DFT results

r²SCAN+rVV10 run on YAgTe2 [P-421m] finished: % change in a per 1% change in cell volume = 0.33, percentage change in lattice constant c for a volume change of 1% = 0.34
DFT-r2SCAN run on NiAs-type AlAs finished: % change in a per 1% change in cell volume = 0.35, percentage change in lattice constant c for a volume change of 1% = 0.31
DFT-r2SCAN run on VS [Cmcm] finished: % change in a per 1% change in cell volume = 0.42, Δb/b (%) per 1% ΔV/V = 0.38, percentage change in lattice constant c for a volume change of 1% = 0.20
r²SCAN+rVV10 run on Cu2MgGeTe4 [I-42m] finished: % change in a per 1% change in cell volume = 0.32, percentage change in lattice constant c for a volume change of 1% = 0.36
DFT-r2SCAN run on Cu2MgSiTeSe3 [Cm] finished: % change in a per 1% change in cell volume = 0.31, Δb/b (%) per 1% ΔV/V = 0.28, percentage change in lattice constant c for a volume change of 1% = 0.38
DFT-r2SCAN run on Y2Cr2C3 [C2/m] finished: % change in a per 1% change in cell volume = 0.35, Δb/b (%) per 1% ΔV/V = 0.37, percentage change in lattice constant c for a volume change of 1% = 0.29
r²SCAN+U run on SrV6O11 [Cmcm] (remark: In frozen waves, with the same functional and other k-points, the mode nearest to the one at 644i cm⁻¹ lies at 509i, so that frequency is doubtful; In frozen waves, with the same functional and other k-points, the mode nearest to the one at 613i cm⁻¹ lies at 509i, so that frequency is doubtful; In frozen waves, with the same functional and other k-points, the mode nearest to the one at 311i cm⁻¹ lies at 245i, so that frequency is doubtful; In frozen waves, with the same functional and other k-points, the mode nearest to the one at 309i cm⁻¹ lies at 245i, so that frequency is doubtful) finished: % change in a per 1% change in cell volume = 0.27, Δb/b (%) per 1% ΔV/V = 0.33, percentage change in lattice constant c for a volume change of 1% = 0.40
DFT-r2SCAN run on SrSiTeO6 [P312] finished: % change in a per 1% change in cell volume = 0.19, percentage change in lattice constant c for a volume change of 1% = 0.62
DFT-r2SCAN run on YAl7N8 [Cm] finished: % change in a per 1% change in cell volume = 0.36, Δb/b (%) per 1% ΔV/V = 0.34, percentage change in lattice constant c for a volume change of 1% = 0.35
DFT-r2SCAN run on BaSrZnN2 [I4mm] finished: % change in a per 1% change in cell volume = 0.41, percentage change in lattice constant c for a volume change of 1% = 0.19
DFT-r2SCAN run on CaLu2O4 [Cmcm] finished: % change in a per 1% change in cell volume = 0.32, Δb/b (%) per 1% ΔV/V = 0.28, percentage change in lattice constant c for a volume change of 1% = 0.40
r²SCAN+rVV10 run on ordered CdTe0.75Se0.25 [R3m] finished: % change in a per 1% change in cell volume = 0.34, percentage change in lattice constant c for a volume change of 1% = 0.32
DFT-r2SCAN run on Ti3RuO8 [Immm] (remark: In frozen waves, with the same functional and other k-points, the mode nearest to the one at 33i cm⁻¹ lies at 15i, so that frequency is doubtful) finished: % change in a per 1% change in cell volume = 0.23, Δb/b (%) per 1% ΔV/V = 0.39, percentage change in lattice constant c for a volume change of 1% = 0.38
DFT-r2SCAN run on Cs2CrO4 [Pnma] finished: % change in a per 1% change in cell volume = 0.30, Δb/b (%) per 1% ΔV/V = 0.33, percentage change in lattice constant c for a volume change of 1% = 0.37
DFT-r2SCAN run on Hf4AlC3 [P63/mmc] finished: % change in a per 1% change in cell volume = 0.31, percentage change in lattice constant c for a volume change of 1% = 0.38
DFT-r2SCAN run on high-pressure delta-V2O5 finished: % change in a per 1% change in cell volume = 0.13, Δb/b (%) per 1% ΔV/V = 0.26, percentage change in lattice constant c for a volume change of 1% = 0.54